Crystal & Space group & Functional & Result \\
\hline
orthorhombic Gd$_{6}$CoSi$_{3}$ & Immm & r2SCAN meta-GGA & theoretical density 7.46 g cm⁻³; formation energy ΔE$_{cp}$ relative to the most competing phases 58 meV atom⁻¹; cohesive energy 4.83 eV per atom; density of states at the Fermi level 0.46 per eV per atom \\
monoclinic FeOCl·H$_{2}$O & P2$_{1}$ & r2SCAN+rVV10 & theoretical density 2.59 g cm⁻³; cohesive energy 3.99 eV per atom \\
monoclinic NaSb$_{3}$O$_{8}$ & P2 & DFT-LDA & theoretical density 6.25 g cm⁻³ \\
trigonal Ca$_{3}$U$_{2}$Cl$_{12}$ & P$\bar{3}$ & r2SCAN+rVV10 & theoretical density 4.14 g cm⁻³; formation energy ΔE$_{cp}$ relative to the most competing phases 22 meV atom⁻¹; cohesive energy 4.60 eV per atom \\
hexagonal La$_{8}$Ni$_{8}$I$_{3}$ & P$\bar{6}$m2 & r2SCAN meta-GGA & theoretical density 6.30 g cm⁻³; formation energy ΔE$_{cp}$ relative to the most competing phases 36 meV atom⁻¹; cohesive energy 4.45 eV per atom; density of states at the Fermi level 0.95 per eV per atom \\
Hf2Ti3Ni2Os3 & P4mm & r2SCAN meta-GGA & theoretical density 13.07 g cm⁻³; formation energy ΔE$_{cp}$ relative to the most competing phases 63 meV atom⁻¹; cohesive energy 6.67 eV per atom; density of states at the Fermi level 0.41 per eV per atom \\
rhombohedral NiMn$_{2}$ReO$_{6}$ & R3 & r2SCAN+U & theoretical density 6.88 g cm⁻³; formation energy ΔE$_{cp}$ relative to the most competing phases 59 meV atom⁻¹; density of states at the Fermi level 0.29 per eV per atom \\
rhombohedral InVMoO$_{7}$ & R3 & r2SCAN meta-GGA & theoretical density 3.27 g cm⁻³; formation energy ΔE$_{cp}$ relative to the most competing phases 14 meV atom⁻¹; cohesive energy 5.44 eV per atom \\